First-principles data

PdY8 [#189], (0001) in-plane biaxial strain of -0.8% by TASK => density of states within about 0.2 eV of the Fermi level 1.094 states/eV per atom
TiTa2Ge6 [C222] by revTPSS => density of states within about 0.2 eV of the Fermi level 0.277 states/eV per atom
1T-vanadium ditelluride, (0001) in-plane biaxial strain of -3% by LDA+SOC => density of states within about 0.2 eV of the Fermi level 0.900 states/eV per atom, largest spin moment on one atom 0.342 μB, largest orbital moment on one atom, in size 0.001 μB
ordered Ta0.8Nb0.2Mo [#123] by DFT-HSE06 => density of states within about 0.2 eV of the Fermi level 0.562 states/eV per atom
BaLiPt [#129] by DFT-HSE06 (remark: doubtful) => density of states within about 0.2 eV of the Fermi level 0.376 states/eV per atom
F7KTi2 [#65] by DFT-r2SCAN => density of states within about 0.2 eV of the Fermi level 0.294 states/eV per atom, spin polarisation near the Fermi level 100 %, largest spin moment on one atom 0.803 μB
Cu3Hf2Ni3 [#155], lattice fixed to that of Ti2Ni3Cu3 by DFT-PBEsol => density of states within about 0.2 eV of the Fermi level 0.411 states/eV per atom
La2Pd3Sb4Zn [#115], lattice fixed to that of La2Ni3ZnSb4 by DFT-PBEsol => density of states within about 0.2 eV of the Fermi level 0.324 states/eV per atom
Au5Cr [#65], [010] axis strained uniaxially by -3.6% by DFT-r2SCAN => density of states within about 0.2 eV of the Fermi level 0.306 states/eV per atom, spin polarisation near the Fermi level -5.85 %, largest spin moment on one atom 3.894 μB
GaGeMn6 [#123], +2% equibiaxial strain in (100), other strain components zero by DFT-HSE06 => density of states within about 0.2 eV of the Fermi level 0.346 states/eV per atom, spin polarisation near the Fermi level 14.94 %, largest spin moment on one atom 4.574 μB, energy relative to the unstrained cell 6.547 meV/atom, mean in-plane stress, positive in tension 3.003 GPa
C4Cr2TaZr [#166] by HLE17 => density of states within about 0.2 eV of the Fermi level 0.325 states/eV per atom, spin polarisation near the Fermi level 54.39 %, largest spin moment on one atom 2.698 μB
Mo3Ti [#225], (111) in-plane biaxial strain of +1% by DFT-r2SCAN => density of states within about 0.2 eV of the Fermi level 0.788 states/eV per atom, mean Fermi velocity 5.668 10⁵ m/s, energy relative to the unstrained cell 2.196 meV/atom, mean in-plane stress, positive in tension 2.557 GPa